Computed values

amorphous InGaZnO4 of low density (5.53 g/cm³), In atom (bonded to 5 O at 2.04 to 2.29 Å), defect-free, quenched sample 2 | r2SCAN with semicore states (remark: such values missed their lab check, which had only other elements; a learned potential made the glass) | ¹¹⁵In NQCC (C_Q): 409 MHz
the gas-phase reaction SbH2(NHtBu) → SbH + tBuNH2 | transition-state theory on ωB97M(2)//PBE0-D3(BJ) (remark: not checked against measurements; the products need a change of spin) | decadic logarithm of k∞ in s⁻¹ at a temperature of 200 °C: -6.4 | decadic logarithm of k∞ in s⁻¹ at a temperature of 300 °C: -3.0 | decadic logarithm of k∞ in s⁻¹ at a temperature of 400 °C: -0.6
monoclinic HfO2 (P21/c), C on O's site, on the O site with 3 Hf neighbours at a mean 2.08 Å, net spin 0 μB at charge +4 and 1 μB at charge +3, in a metastable form at charge +4 | DD-r2SCAN (remark: it has rearranged away from the named sites; the host also self-traps holes; such values missed their lab check) | vertical emission energy for radiative capture of a hole by the defect in charge state +3: 1.33 eV | vertical optical ionization energy, hole to the valence band, initial charge state +4: 4.18 eV
unimolecular decomposition AlH2(SH)⁻ → SH + AlH2⁻ in vacuum | ωB97M-V//ωB97X-D3(BJ) (remark: not checked against measurements) | 0 K dissociation energy: 3.39 eV
Si(100) slab with Cl surface coverage of 6.8 atoms per square nanometre, built from the bare p(2×2) surface with buckled dimers, simulation cell with a 1.18 nm² cross-section parallel to the surface | r2SCAN+rVV10 (remark: from a provisional projection) | average back-bond ICOHP to Si before surface modification (bonds that stay intact, surface Si that receives 1 added Cl): -5.59 eV | mean ICOHP of the intact Si–Si back bonds after modification, for surface Si bonded to 1 added Cl: -5.29 eV
clean Si0.5Ge0.5(001)-2×1, band of the Ge-H stretch of GeH3 bonded to Si (one mode per cell) at the reacting site after the step GeH4(g) → GeH3* + H* (at the two atoms of one dimer (bare Si and bare Si)), 2.5 nm² cell | rev-vdW-DF2 (remark: the product may have lower forms) | vibrational frequency in the harmonic approximation: 2052 cm⁻¹
interstitial hydrogen impurity just beneath the (100) face of copper, most stable subsurface site within 2.15 Å of the surface, 1.7 H per nm² | rev-vdW-DF2 | z(H) − z(top atoms of clean surface): -1.83 angstrom | minimum H–Cu interatomic distance: 1.76 angstrom | partial charge on H from Bader analysis: -0.21 e
a-SiO2 with a surface OH coverage of 4.1 per nm², reaction [C2H3O2]* + AlMe3 → Me* + [C2H3O2]AlMe2 (AlMe3 = trimethylaluminium) at a full inhibitor layer of acetic acid (bound by AcOH + OH* → C2H3O2* + H2O; 3.4 per nm²), less one molecule per cell,, 10 Pa gas pressure, 1.45 nm² cell | transition-state theory on HSE06-D3(BJ)//r2SCAN+rVV10 (remark: not checked against measurements; from a constrained structure, not a true saddle; one patch of a glass that a learned potential made; the slab has a lower form; with estimated vibrations) | log10(k/s⁻¹) from the adsorbed state at 250 °C: 2.0
β-silicon nitride (P63/m), defect pair of P incorporated on the Si sublattice and a vacant N site, charge -3, spin 1/2, on the N site with 3 Si at a mean 1.74 Å, about Cs symmetry, nucleus: N with 2 Si at 1.62 to 1.63 Å, 2.75 Å from the atom with the most spin | HSE06 (remark: its atoms moved far from the named sites) | nitrogen-14 hyperfine interaction tensor eigenvalue closest to zero: 41.2 MHz | ¹⁴N principal hyperfine coupling constant (middle by magnitude): 41.5 MHz | principal ¹⁴N hyperfine coupling constant of largest magnitude: 58.0 MHz | core-polarization correction to the ¹⁴N Fermi-contact hyperfine coupling: -4.84 MHz
Al3V (vanadium trialuminide) (I4/mmm), Al interstitial, Al3Ti-type structure | LAK + defect scattering theory (remark: not checked against measurements; only the initial slope, as a whole at.% may add far less; may not be converged with the cell's size; a host atom left its site as it relaxed; may not be converged with the k-points) | isotropic average of the dilute-limit defect resistivity per at.%: 184 μΩ cm per at.%
the reaction HF* → F* + H* on Si-terminated IrSi(011) (axes b < a < c) | RPBE//rev-vdW-DF2 | energy barrier for the surface reaction from the adsorbed initial state: 0.29 eV | transition-state level on the energy profile, with the gas-phase reactant as zero: 0.16 eV
CCHC(C)CHCCHC* dissociation into CCHC(C)CHC* and CHC* on Ru(10-11) | non-spin-polarized r2SCAN+rVV10//rev-vdW-DF2 in VASP (remark: the same calculation in rev-vdW-DF2 missed its lab check; these minima needn't be the lowest) | forward reaction barrier relative to the local minimum directly before the TS: 0.442 eV | reverse activation barrier from the local minimum immediately after the transition state: 0.307 eV
zincblende gallium arsenide, Fe incorporated on the Ga sublattice, uncharged, 5 unpaired e⁻ | r2SCAN + T-matrix and Boltzmann transport (remark: this method missed its lab check; leaves out scattering by the defect's spin or reorientation; the change in the bonds probably reaches beyond the atoms calculated) | critical defect concentration for a 10% drop in κ_L at room temperature: 5.8e+19 cm^-3 | critical defect concentration for a 50% drop in κ_L at room temperature: 8.1e+20 cm^-3
bcc tantalum, Va(Ta)-mediated Mn(Ta) diffusion, path: the lowest for long-range travel | r2SCAN (remark: the same calculation in PBEsol missed its lab check) | migration volume (positive if pressure raises the barrier): 6.1 Å^3 | strain derivative of the migration barrier for biaxial strain in the (110) plane (tensile positive), minimum over orientations: -94 meV/% | highest slope of migration energy vs. tensile biaxial strain in the (110) plane among hop orientations: -53 meV/% | slope of the hopping barrier versus tensile strain for uniaxial loading along [100]: -19 meV/%
substrate-free ZrO2 film 6 cation layers thick, cut parallel to the (010) plane of the monoclinic P21/c crystal, surface loading of 4 H2O for every 27 Å² of each face | HSE06 on r2SCAN+rVV10 geometries (remark: not checked against measurements; some molecules are loosely bound and turn easily; sensitive to the arrangement of H; the k-mesh can miss a band edge) | average bulk-based EA of the two surfaces: 2.41 eV
Al3Ti (titanium trialuminide) (I4/mmm), D0_22 structure, 0.2 at.% excess Al | RPBE + transition-state theory with r2SCAN vibrations (remark: the same calculation in r2SCAN missed its lab check on diffusion in compounds) | activation energy for net-transport (non-tracer) diffusion of Ti in the basal plane at 300 °C: 2.98 eV | log10 of the mass-transport (not tracer) diffusion coefficient of Ti in cm²/s at 100 °C in the basal plane: -42.5 | log10 of the mass-transport (not tracer) diffusion coefficient of Ti in cm²/s at 300 °C in the basal plane: -28.4 | log10 of the mass-transport (not tracer) diffusion coefficient of Ti in cm²/s at 400 °C in the basal plane: -24.5
the reaction Al(N(CH3)2)3* + TiF4* → Al(N(CH3)2)3F* + TiF3* on Al-terminated γ-TiAl(110) | harmonic transition-state theory on r2SCAN+rVV10//rev-vdW-DF2 (remark: the same calculation in rev-vdW-DF2 missed its lab check on barriers; the energy of spin polarization is rev-vdW-DF2's; the slab's lower magnetic state isn't used) | log10 of the reverse rate constant in s⁻¹ at 300 °C, per site at unit coverages: 9.3
amorphous 4:1:1 indium-gallium-zinc oxide, In atom (bonded to 5 O at 2.06 to 2.22 Å), defect-free quenched configuration #3 | r2SCAN with semicore states (remark: such values missed their lab check, which had only other elements; a learned potential made the glass) | ¹¹⁵In NQCC (C_Q): -176 MHz
Mo (molybdenum) (Im-3m), substitutional-interstitial Ti-N pair (Ti on the Mo site), 108-site cell, d_pair = 3.52 Å, 2 host neighbors in common, CN(N–Mo) = 6 | RPBE on rescaled r2SCAN geometries (remark: not checked against measurements; the interaction reaches far, so further shells and periodic images may matter) | binding energy (positive for attraction): 0.074 eV
gas-phase reaction TiBr4 + SiH4 → TiHBr3 + SiH3Br | transition-state theory on r2SCAN-D4//PBE0-D3(BJ) (remark: not checked against measurements) | log10 of the pseudo-first-order rate coefficient (s⁻¹) at 200 °C under 100 Pa of the co-reactant: -9.8 | log10 of the pseudo-first-order rate coefficient (s⁻¹) at 300 °C under 100 Pa of the co-reactant: -7.5 | log10 of the pseudo-first-order rate coefficient (s⁻¹) at 400 °C under 100 Pa of the co-reactant: -5.8
PtSi (Pnma), Co on Pt's site | r2SCAN (remark: not checked against measurements; the crystal distorts easily, so it may depend on the cell) | formation energy above that of the most favorable Co site, at the Pt-rich extreme where the formation energy of a native defect falls to zero: 0.00 eV | formation energy above that of the most favorable Co site, at the Si-rich extreme where the formation energy of a native defect falls to zero: 0.00 eV | formation energy relative to the most stable Co site, at the midpoint of the chemical potential range: 0.00 eV
TiN (100), bare, reaction Mo(PhEt)2 → Mo(PhEt)* + PhEt* (Mo(PhEt)2 = bis(ethylbenzene)molybdenum) at a full inhibitor layer of acetylacetone (enol) (bound by Hacac → C5H7O2* + ½ H2; 3.4 per nm²), 10 Pa gas pressure, 1.78 nm² cell | transition-state theory on rev-vdW-DF2//r2SCAN+rVV10 (remark: not checked against measurements; a surface atom is drawn up, over an unknown barrier; from a constrained structure, not a true saddle; the final products' energy is unknown; with estimated vibrations) | lg(r_net / s⁻¹) per site, competing pathways excluded, T = 150 °C: -92.0 | lg(r_net / s⁻¹) per site, competing pathways excluded, T = 250 °C: -74.8 | lg(r_net / s⁻¹) per site, competing pathways excluded, T = 350 °C: -63.0
amorphous Al2O3 with 7.2 OH per nm², reaction O-H* + HfCl4 → O-HfCl3* + HCl at a full inhibitor layer of bis(dimethylamino)dimethylsilane (bound by SiMe2(NMe2)2 + H* → SiC4H12N* + C2H7N; 1.8 per nm²), less one molecule per cell,, 1.11 nm² cell, gas at 10 Pa | transition-state theory on HSE06-D3(BJ)//r2SCAN+rVV10 (remark: not checked against measurements; one patch of a glass that a learned potential made; the slab has a lower form; with estimated vibrations) | Arrhenius parameter E_a for the rate constant from the adsorbed state at 250 °C: 0.98 eV | log10(k/s⁻¹) from the adsorbed state at 250 °C: 3.7 | log10(k_−1/s⁻¹) for the reverse step at 250 °C: 11.8 | log10 of the reaction probability per impingement at T = 250 °C: 0.0
an extra Ni atom in amorphous CaMgSi2O6, charge +3, Fermi level at mid-gap, mean over cells' lowest sites | DD-PBE0 on r2SCAN geometries (remark: not checked against measurements; a learned potential made the glass; an electronic state is unsure) | E_sol vs. isolated Ni atom: 0.09 eV
interstitial oxygen in amorphous indium zinc oxide (In:Zn = 1:2), where at net charge 0 the defect is a peroxide dumbbell, its two O ends bound to Zn at 2.04/2.05/2.11 Å and 2.01/2.02 Å respectively | DD-PBE0 (remark: a learned potential made the glass; not checked against measurements, and a related check on crystals missed; a single hole may be bound too weakly; one site in one model) | transition level ε(0/-1) measured down from the CBM: 0.13 eV | transition level ε(-1/-2) measured down from the CBM: 0.92 eV | transition level ε(0/-1) measured from the VBM: 2.54 eV | transition level ε(-1/-2) measured from the VBM: 1.75 eV
the aqueous cleavage of the Ga-P bond of Ga(OH)2(H2O)-PH2 (a cluster model of GaP) by acid hydrolysis with H3O⁺, no further explicit waters, etchant at 1 mol/L, hydrolysis | ωB97M-V/SMD//B3LYP-D4 (remark: this method missed its lab check; includes the metal's uptake of water; the metal may hold too few waters; with so few waters the separated reactants lie too high, so the etchant seems too reactive) | ΔG of the reactant complex vs. separated reactants (25 °C): -62.8 kJ mol⁻¹ | Gibbs energy of the first transition state relative to the separated reactants (2 H transfers, 25 °C): 21.8 kJ/mol | Gibbs free energy of the intermediate (bond intact, no new ligand other than water on the metal) relative to the separated reactants at 25 °C: -44.6 kJ mol⁻¹ | relative free energy of TS2 at 25 °C (Ga-P cleavage, separated reactants taken as zero): -42.8 kJ mol⁻¹ | ΔG of the product complex vs. separated reactants (25 °C): -46.0 kJ mol⁻¹
N/Ir(111) with 1.3 N atoms nm⁻² adsorbed on the originally clean surface, reaction NH3(g) → N(surface) + 3/2 H2(g), simulation cell with a 0.76 nm² cross-section parallel to the surface | r2SCAN+rVV10 (remark: this method missed its lab check) | mean reaction energy between zero coverage and this coverage: 0.61 eV
amorphous 3:1:2 indium-gallium-zinc oxide, O atom (bonded to 1 In, 1 Ga and 1 Zn; 2.42 Å from the defect) at interstitial H (charge -1; as a hydroxyl; nearest metals In at 2.4 Å, In at 2.5 Å, Ga at 2.6 Å, Zn at 2.7 Å and Zn at 2.8 Å) | r2SCAN (remark: such values missed their lab check; a learned potential made the glass; metals trap two of the electrons, and in HSE06 such forms are almost never as stable as charge +1) | ¹⁷O quadrupole coupling constant (C_Q): 5.18 MHz | electric field gradient asymmetry parameter: 0.52